According to r2SCAN, MgZr2N3 (space group I4_1/amd) has a shear modulus of 169 GPa and a Young's modulus of 409 GPa.
According to HSE06, MgAl2Ti3O10 (space group Amm2) has a calculated least direct gap of 4.52 eV.
At the r2SCAN+rVV10 level, Al4SbAs3 (space group Pmn2_1) shows a shear modulus of 40 GPa and a Young's modulus of 101 GPa.
According to HSE06, LiBiSnS4 (space group P4/nnc) has a calculated least direct gap of 2.30 eV.
According to r2SCAN+rVV10, aluminum antimonide (AlSb) (space group Pa-3) has a formation energy of -0.12 eV per atom. In the lab, AlSb (cubic, F-43m) shows a formation enthalpy of -50.2 kJ/mol (298 K).
At the r2SCANh level, BaTaNbO6 (space group P6_3) shows a static dielectric constant of 15.1.
According to PBEsol, PtHg2 (space group P4/mmm) has a density of 15.15 g/cm³ and a states at Fermi level of 0.31 per eV per atom. Experimentally, it has a density of 15.6 g/cm³ (PtHg2 type, tetragonal, calculated from lattice parameters).
According to r2SCAN+rVV10, the (211) face of Ag3CdIn4 (space group I4/mmm) has a surface energy of 0.69 J/m².
At the r2SCAN level, GdScRuB6 (space group Pbam) shows a calculated band gap of 0.00 eV.
According to r2SCAN0, Ba2Hg(BO3)2 (space group C2/m) has an electronic permittivity of 3.31, a lowest optical vibration at Γ of -51 cm⁻¹ and a highest vibration at Γ, with the longitudinal shift of 1421 cm⁻¹.
At the r2SCAN level, BeTi(BO3)2 (space group R-3) shows a density of 3.62 g/cm³, an energy above competing phases of 202 meV/atom and a cohesive energy of 6.48 eV/atom.
According to r2SCAN, the (11-20) face of yttrium scandate (YScO3) (space group P6_3cm) has a surface energy of 1.13 J/m².